Simulation summary

According to RPBE, GeH4 adsorbed on bare Ti(0001) (coverage 0.84 per nm², reacted: split into GeH (on Ti) and 3 × H (on Ti), 3 Ge-H bonds opened) (remark: the slab's magnetism is unchecked) has a shortest Ge(adsorbate)-Ti(surface) bond length of 2.60 Å.